Simulation summary

We ran DFT (PBEsol) on Ba3ZrHf2O9 (space group P4/mmm) and found that its a is 4.158 Å, its lattice parameter c is 12.48 Å, its mass density is 7.731 g/cm^3, its average nearest-neighbor distance is 2.247 Å, its smallest first-neighbour distance of oxygen is 2.068 Å and its d_max from O to its first coordination shell is 2.099 Å.
When Mn (space group Im-3m) is calculated with r2SCAN meta-GGA, the magnetization M is 1.19 μB/atom.